Calculated properties

- Al substituting for Hf at the (110) twin boundary in monoclinic HfO2, substituting on the most compressed Hf site, charge -1, one solute atom per 1.15 nm²: r2SCAN (remark: not checked against measurements; no finite-size charge correction) segregation energy from substitutional solution in the HfO$_2$ bulk (negative when the solute is bound) -0.16 eV